the asymmetric 10.9° tilt grain boundary about [0001], (1 -2 1 0)/(1 -3 2 0) in hcp Ru; LAK + Landauer transport (remark: the same calculation in r2SCAN missed its lab check; a lower structure may exist; a form of nearly equal energy has another resistance); specific resistance 0.352 fΩ m²; mean electron reflection probability (incident from the (1 -2 1 0) grain) 33.3 %; mean electron reflection probability (incident from the (1 -3 2 0) grain) 34.8 %; Landauer conductance per area 0.9674 ×10¹⁵ S/m²
elementary step N2H4* + F* ⟶ NH2NH* + HF* on F-precovered Ir(111) at 7.8 F per nm², 1.03 nm² cell; rev-vdW-DF2; N-H distance in the transition state (breaking bond) 2.01 Å; H-F distance in the transition state (forming bond) 0.98 Å; magnitude of the transition state's imaginary frequency (rigid slab) 431 cm-1; net Bader charge on the adsorbate in the transition state 0.16 e; zero-point correction to the forward barrier -0.10 eV
diamond cubic Si (Fd-3m), Zn at a substitutional site neighboring Zn at a substitutional site, charge -1, spin 1/2, about C2h symmetry, nucleus: Si with 4 Si at 2.34 to 2.36 Å, 3.8 Å from the atom with the most spin, mean of 4 alike; HSE06 hybrid DFT (remark: probably depends on the cell's size); net spin on the atom (in its Voronoi cell) 0.011 electrons; net p spin on the atom (in its PAW sphere) 0.005 electrons
ethylene glycol adsorbed on α-cristobalite SiO2(101) with 4.9 single silanols per nm², coverage 0.61 per nm², intact; r2SCAN+rVV10 (remark: this method missed its lab check); adsorption energy (negative if bound) -1.07 eV
Si dangling bond (backed by two Ge and one Si) with added S near the interface of HfO2/SiO2 on Si0.75Ge0.25(001) strained to Si, 0.6 Å into the Si0.75Ge0.25 from interface 4, the lower (001) face of Si0.75Ge0.25 against SiO2; HSE06 hybrid DFT (remark: one site in one model; the passivant also bonds to other atoms); net spin moment (charge state +1) 0.00 μB; length of the S atom's shortest bond, to Si (charge state +1) 2.052 Å; intrinsic atomic orbital (IAO) charge of the S atom (charge state +1) -0.25 e
alpha-Al2O3 (R-3c), Mn on Al's site, in its lowest form at each charge; HSE06 hybrid DFT (remark: the supercell may bias an open shell's anisotropy; not checked against measurements); lowest principal value of the elastic dipole (positive if it expands the crystal) (charge -1, Fermi level at the valence band top) 5.8 eV; middle principal value of the elastic dipole (positive if it expands the crystal) (charge -1, Fermi level at the valence band top) 17.3 eV; highest principal value of the elastic dipole (positive if it expands the crystal) (charge -1, Fermi level at the valence band top) 17.3 eV
Cu substituting for Co at the coincidence interface of Si-terminated CoSi2(111) with β-Si3N4(0001), one solute atom per 0.49 nm², matched at 4:1 surface cells, rotated by 0°, Si3N4 strained by -1.2% and -1.2%; r2SCAN meta-GGA (remark: this method missed its lab check; an idealized interface, with no sites tried inside the Si3N4; the fracture surfaces are metastable); Rice-Wang change in the work of separation per solute atom (negative if embrittling) (solute on the CoSi2 fracture surface) -0.10 eV; change in the work of separation per area (solute on the CoSi2 fracture surface) -0.03 J/m²
reaction Al(Me-amd)(C2H5)* → Al(C2H5)* + Me-amd* on Al-terminated θ-CuAl2(001), Me-amd: N,N'-dimethylacetamidinate; r2SCAN+rVV10//rev-vdW-DF2 (remark: this method puts whole depositions too far uphill); reaction energy (each species adsorbed separately) 0.18 eV
adsorbate-free Cu(111) surface, ordered monolayer of the thiol C6H5F9S (R-SH → RS* + ½ H2, R = 1H,1H,2H,2H-perfluorohexyl), 3.04 molecules per nm², 1 per cell; optB88-vdW on rev-vdW-DF2 geometries (remark: this kind of calculation missed its lab check; without the metal adatoms that real thiolates bind; such changes were mostly too negative; noisy by about 0.05 eV); change in work function on coating 0.03 eV
overall ALD reaction Mo(PF3)6(g) + 6 H2(g) → Mo(s) + 4 PF3(g) + 2 PH3(g) + 6 HF(g); RPBE//rev-vdW-DF2 (remark: this method missed its lab check, putting depositions too far uphill); electronic reaction energy 3.88 eV; reaction free energy with each gas at 1 bar (200 °C) -0.52 eV; reaction free energy with each gas at 1 bar (300 °C) -1.45 eV; reaction free energy with each gas at 1 bar (400 °C) -2.36 eV
(Y,Ce):ZrO2, tetragonal P42/nmc, 6.25% Y plus 3.12% Ce cation-site substitution with compensating vacancies on 1.56% of O sites, stress-free, one quasi-random Zr29Y2CeO63 cell; HSE06 on r2SCAN+rVV10 geometries (remark: the same calculation in r2SCAN+rVV10 missed its lab check); energy relative to the polar Pca21 phase 1.4 meV per formula unit
amorphous indium gallium zinc oxide with an atomic ratio of In:Ga:Zn = 3:1:2, O atom (bonded to 2 In and 2 Zn; 3.26 Å from the defect) at an O vacancy (charge 0; the missing O was bonded to 1 In, 1 Ga and 2 Zn; nearest metals Ga at 1.8 Å, Zn at 1.9 Å, Zn at 2.4 Å, In at 2.5 Å and In at 3.4 Å); r2SCAN meta-GGA (remark: not checked against measurements; a learned potential made the glass; with the core hole its sign may differ); initial-state O 1s binding-energy shift (relative to its element's mean in the defect-free film) 0.11 eV; initial-state O 1s binding-energy shift (relative to the same atom without the defect) 0.18 eV
amorphous gallium-zinc oxide (1:1 Ga:Zn), O atom (bonded to 2 Ga and 1 Zn; 3.19 Å from the defect) at interstitial H (charge +1; as a hydroxyl; nearest metals Ga at 2.4 Å, Ga at 2.6 Å, Zn at 2.6 Å, Zn at 2.6 Å and Zn at 2.6 Å); HSE06 on r2SCAN geometries (remark: such values missed their lab check; a learned potential made the glass; includes a lasting rearrangement of the glass); quadrupole coupling C_Q of ¹⁷O 5.73 MHz
HfN (Fm-3m), interstitial Si; r2SCAN meta-GGA (remark: not checked against measurements; it pushes an atom of N off its site); solution energy (against bulk Si) 7.35 eV
gas-phase reaction of a free electron with CH2=CHCN to produce the negative ion CH2CCN⁻ and one H atom, parent molecule: acrylonitrile; B2GP-PLYP-D3(BJ)//ωB97X-D3(BJ) (remark: not checked against measurements); thermochemical threshold energy at 0 K 2.51 eV
Si(OH)3-OAs(OH)2 + H3PO4 reaction (aqueous, Si-O cleavage, As-doped oxide cluster model), 3 further explicit waters, etchant at 1 mol/L, an alternative to the lowest path found, associative path; LC-ωPBE-D3(BJ)/SMD//B3LYP-D4 (remark: this method missed its lab check); Gibbs energy barrier at 25 °C (largest rise from the reactants or any minimum reached first) 69.7 kJ/mol
amorphous indium gallium zinc oxide with an atomic ratio of In:Ga:Zn = 1:1:4, Zn atom (bonded to 3 O; to 4 O without the defect; 2.28 Å from the defect) at an O vacancy holding one H (charge +1; as H on metal; the missing O was bonded to 1 Ga and 2 Zn; nearest metals Zn at 1.9 Å, Ga at 1.9 Å, Zn at 2.3 Å, Zn at 3.5 Å and In at 3.6 Å); HSE06 on r2SCAN geometries (remark: such values missed their lab check; a learned potential made the glass); quadrupole coupling C_Q of ⁶⁷Zn 47.4 MHz
β-Si3N4(0001) slab carrying 6.0 OH and 6.0 NH per square nanometer, recoil ejection of NH from the surface, kick along the outward normal to the group NH as a whole, which has 2 N-Si bonds to the surface and whose N lies 1.35 Å below the highest atom, 1.50 nm² cell at 0 K, one trajectory after a recoil of 11.47 eV; r2SCAN molecular dynamics; largest displacement in the slab (as the NH comes clear) 1.01 Å
zinc-blende SiGe (F-43m), vacancy of Ge, an ordered alloy, charge -3, spin 1/2, about C2v symmetry, nucleus: Si with 3 Ge at 2.44 to 2.46 Å, 3.1 Å from the atom with the most spin, mean of 2 alike; PBEsol on HSE06 geometries (remark: a lower, rearranged state exists; the state is in doubt); net spin on the atom (in its Voronoi cell) 0.014 electrons
SiO2/Ru(11-20) interface with hcp Ru and a thin melt-quenched SiO2 layer, layer of 38 atoms per nm², mean of 2 samples, 80 Å² surface cell; r2SCAN meta-GGA (remark: not checked against measurements; a learned potential made the layer); fraction of reflected electrons that keep their in-plane wavevector 0.54; fraction of electrons reflected into another band 0.54
gas-phase dissociative electron attachment e⁻ + CMe2 → CMe⁻ + CH3; CCSD(T)//ωB97X-D3(BJ) (remark: not checked against measurements; a ground state's spin is unsure); thermochemical threshold energy at 0 K 2.98 eV
gas-phase reaction AlMe2(OPh) → AlMe2 + OPh; a collision-limit estimate on r2SCAN-D4//PBE0-D3(BJ) (remark: not checked against measurements); log10 of an upper bound on the high-pressure rate constant in s⁻¹ (200 °C) -25.6; log10 of an upper bound on the high-pressure rate constant in s⁻¹ (300 °C) -17.8; log10 of an upper bound on the high-pressure rate constant in s⁻¹ (400 °C) -12.3
amorphous indium-zinc oxide (1:3 In:Zn), O atom (neighbours Zn at 2.00 Å (which has 4 O), Zn at 2.02 Å (4 O), Zn at 2.13 Å (4 O), In at 2.16 Å (5 O)), defect-free, quenched sample 1, 1 eV broadening, energy scale calibrated to ZnO's measured peak; LAK with a full core hole on r2SCAN geometries (remark: not checked against measurements; a learned potential made the glass); peak cross-section of the O K-edge absorption (1st of 3 peaks) 0.94 Mb; peak cross-section of the O K-edge absorption (2nd of 3 peaks) 1.05 Mb; peak cross-section of the O K-edge absorption (3rd of 3 peaks) 0.83 Mb
the reaction C2H2* → 2 CH* on Si-terminated tetragonal MoSi2(112) precovered with 7.3 Si per nm², 1.24 nm² cell; rev-vdW-DF2 (remark: not checked against measurements; the surface itself rearranges; the layer rearranges into a lower form than its reference; the search may have missed a lower arrangement of the layer); reaction energy (each species adsorbed separately) 0.29 eV
tungsten interstitial in amorphous Ti42C17N41, relaxed from the largest voids, mean over sites; r2SCAN meta-GGA (remark: a learned potential made the glass); Bader charge of W (at the easiest hop's saddle) 1.33 e; Bader volume of W (at the easiest hop's saddle) 15.0 Å³; magnetic moment of W (at the easiest hop's saddle) 0.0 μB; distance from W to its nearest atom (at the easiest hop's saddle) 2.00 Å
a-InGaZnO4, O atom (bonded to 3 In and 1 Ga; 3.30 Å from the defect) at interstitial H (charge -1; as a hydroxyl; nearest metals Zn at 2.2 Å, Ga at 2.4 Å, Ga at 2.6 Å, In at 2.7 Å and Ga at 3.1 Å); LAK on r2SCAN geometries (remark: such values missed their lab check; a learned potential made the glass; the structure isn't a minimum in HSE06; metals trap two of the electrons, and in HSE06 such forms are almost never as stable as charge +1; includes a lasting rearrangement of the glass); quadrupole coupling C_Q of ¹⁷O 2.36 MHz
amorphous indium gallium zinc oxide with an atomic ratio of In:Ga:Zn = 3:2:1, Ga atom (neighbours O at 1.79, 1.84, 1.87 and 1.87 Å; nearest metal Ga at 3.08 Å; 2.82 Å from the defect) at interstitial H (charge +1; as a hydroxyl; nearest metals Ga at 2.4 Å, In at 2.6 Å, Zn at 2.6 Å, Ga at 2.8 Å and In at 3.1 Å); HSE06 on r2SCAN geometries (remark: such values missed their lab check; a learned potential made the glass; the sign means little, as η is near 1); quadrupole coupling C_Q of ⁷¹Ga -14.6 MHz; field-gradient asymmetry η 0.91
gaseous CClI2, name: chlorodiiodomethyl radical; PBE0-D3(BJ)//ωB97X-D3(BJ) (remark: not checked against measurements); vertical ionization energy 7.76 eV; vertical electron affinity 1.06 eV; adiabatic electron affinity 2.18 eV; anion vertical detachment energy 3.03 eV
reconstructed, initially bare β-Ga2O3(010) surface with 15.3 HCl/nm² adsorbed, 1.37 nm² cell; r2SCAN+rVV10 (remark: a rebuilt layer, which a real surface needn't reach; from a provisional projection); mean ICOHP of the intact back bonds to Ga before the modification (surface O bonded to 1 H of the added atoms) -5.60 eV; mean ICOHP of the intact back bonds to Ga after the modification (surface O bonded to 1 H of the added atoms) -4.98 eV
CH3C(CH3)N adspecies on the Si termination of TaSi2(10-12); r2SCAN+rVV10//rev-vdW-DF2 (remark: the same calculation in rev-vdW-DF2 missed its lab check); formation energy (against CH4(g), NH3(g) and H2(g)) 1.70 eV
SiC (P63mc), interstitial Cu atom at the (4,4) 4SSF on (0001), 4H polytype, Zhdanov numbers counted towards the Si face, charge +1, relative to its lowest site in the bulk on the polar fault's lower-energy side; PBEsol on rescaled r2SCAN geometries (VASP) (remark: not checked against measurements; uncertain by about 0.01 eV from the potential step across the fault); site energy (2.2 Å from the fault's middle towards the anion face, beside 4 C) 0.102 eV; site energy (4.7 Å from the fault's middle towards the anion face, beside 4 C) 0.046 eV
the reaction TaCl2* → TaCl* + Cl* on Al-terminated Al3Ta(110); harmonic transition-state theory on r2SCAN+rVV10//rev-vdW-DF2 (remark: the same calculation in rev-vdW-DF2 missed its lab check on barriers); log10 of the forward rate constant in s⁻¹ (200 °C) 4.4; log10 of the forward rate constant in s⁻¹ (300 °C) 5.8; log10 of the forward rate constant in s⁻¹ (400 °C) 6.8; log10 of the backward rate constant in s⁻¹ (300 °C, per site at unit coverages) 9.3